{"compound": "Hg8SeTe7", "space_group": "R3m", "method": "Stillinger-Weber (force field)", "lowest zone-centre optic mode frequency (negative when imaginary) [1/cm]": 14.08}
{"compound": "Co2NiCu", "space_group": "P4mm", "method": "EAM (force field)", "lowest zone-centre optic mode frequency (negative when imaginary) [1/cm]": 139.8}
{"compound": "Al3CoW2", "space_group": "R-3m", "method": "SevenNet-l3i5 (machine-learned potential)", "lowest zone-centre optic mode frequency (negative when imaginary) [1/cm]": 87.89}
{"compound": "FePdP", "space_group": "P4/nmm", "method": "PET-OMat-S (machine-learned potential)", "lowest zone-centre optic mode frequency (negative when imaginary) [1/cm]": 72.79}
{"compound": "AlIn4P3Sb2", "space_group": "I-4m2", "method": "vdW-DF2", "lowest zone-centre optic mode frequency (negative when imaginary) [1/cm]": 34.02}
{"compound": "Ba2IrS6Sr", "space_group": "Fm-3m", "method": "SevenNet-l3i5 (machine-learned potential)", "lowest zone-centre optic mode frequency (negative when imaginary) [1/cm]": -106.8}
{"compound": "GaMn2Ta", "space_group": "P4/mmm", "method": "LDA", "lowest zone-centre optic mode frequency (negative when imaginary) [1/cm]": 148.7}
{"compound": "Ag4Te4Ti", "space_group": "I-42m", "method": "PET-OMat-S (machine-learned potential)", "lowest zone-centre optic mode frequency (negative when imaginary) [1/cm]": 33.19}
{"compound": "S4Sb3", "space_group": "R-3m", "method": "LDA", "lowest zone-centre optic mode frequency (negative when imaginary) [1/cm]": 48.57}
{"compound": "Cs2F6LiN", "space_group": "Fm-3m", "method": "HSE06", "lowest zone-centre optic mode frequency (negative when imaginary) [1/cm]": -433.1}
{"compound": "Co2FePd", "space_group": "P4/nmm", "method": "PET-OMat-S (machine-learned potential)", "lowest zone-centre optic mode frequency (negative when imaginary) [1/cm]": 86.53}
{"compound": "Ta8Sn", "space_group": "I4/mmm", "method": "PBEsol", "lowest zone-centre optic mode frequency (negative when imaginary) [1/cm]": 59.47}
{"compound": "PbHgSeTe", "space_group": "P2/m", "method": "PET-OMat-S (machine-learned potential)", "lowest zone-centre optic mode frequency (negative when imaginary) [1/cm]": -47.80}
{"compound": "CsKNaP", "space_group": "P-3m1", "method": "r2SCAN", "lowest zone-centre optic mode frequency (negative when imaginary) [1/cm]": 42.58}
{"compound": "HfPd2Si4Zr", "space_group": "Pm", "method": "PET-OMAD-S (machine-learned potential)", "lowest zone-centre optic mode frequency (negative when imaginary) [1/cm]": 72.39}
{"compound": "Al2Co", "space_group": "Fddd", "method": "MACE-MPA-0 (machine-learned potential)", "lowest zone-centre optic mode frequency (negative when imaginary) [1/cm]": 93.12}